compound  system  theory  remark  segregation energy relative to the equivalent site in bulk CuAl2 (negative if bound), most stable site [eV]
Mn substituting for Cu at the (101)[010] symmetric tilt grain boundary in θ-CuAl2  1.08 solute atoms per nm²  GGA-PBEsol  not checked against measurements; a lower structure of the clean boundary exists; the solute's site lies off the boundary plane  -0.10